First-principles data

- amorphous In91W9 oxide: r2SCAN+rVV10 (remark: a learned potential made the glass; this method failed its lab check; its conductivities tend to be low) k_AF (T = 300 K) 0.757 W/(m·K), thermal diffusivity at 300 K 0.307 mm²/s
- a-HfSiON (27.7 at.% Hf, 8.3 at.% Si, 48 at.% O and 16 at.% N): r2SCAN+rVV10 (remark: a learned potential made the glass; this method failed its lab check; its conductivities tend to be low) k_AF (T = 300 K) 0.732 W/(m·K), thermal diffusivity at 300 K 0.309 mm²/s
- a-In-Si-O (cation ratio In:Si = 82:18): r2SCAN+rVV10 (remark: a learned potential made the glass; this method failed its lab check; its conductivities tend to be low) k_AF (T = 300 K) 0.674 W/(m·K), thermal diffusivity at 300 K 0.284 mm²/s
- a-HfYAlON (22.8 at.% Hf, 8.3 at.% Y, 6.8 at.% Al, 49.7 at.% O and 12.4 at.% N): r2SCAN+rVV10 (remark: a learned potential made the glass; this method failed its lab check; its conductivities tend to be low) k_AF (T = 300 K) 0.793 W/(m·K), thermal diffusivity at 300 K 0.330 mm²/s
- a-Se-Si (17 at.% Si, balance Se): r2SCAN+rVV10 (remark: a learned potential made the glass; this method failed its lab check; its conductivities tend to be low) k_AF (T = 300 K) 0.126 W/(m·K), thermal diffusivity at 300 K 0.103 mm²/s
- a-Te-Si-Ge (25 at.% Si and 22 at.% Ge, balance Te): r2SCAN+rVV10 (remark: a learned potential made the glass; this method failed its lab check; its conductivities tend to be low) k_AF (T = 300 K) 0.138 W/(m·K), thermal diffusivity at 300 K 0.114 mm²/s
- a-SiCaON (33.6 at.% Si, 2.5 at.% Ca, 52.4 at.% O and 11.5 at.% N): r2SCAN+rVV10 (remark: a learned potential made the glass; this method failed its lab check; its conductivities tend to be low) k_AF (T = 300 K) 0.927 W/(m·K), thermal diffusivity at 300 K 0.527 mm²/s
- 66.7HfO2–11.1Al2O3–22.2ZrO2 glass (mol%): r2SCAN+rVV10 (remark: a learned potential made the glass; this method failed its lab check; its conductivities tend to be low) k_AF (T = 300 K) 0.907 W/(m·K), thermal diffusivity at 300 K 0.350 mm²/s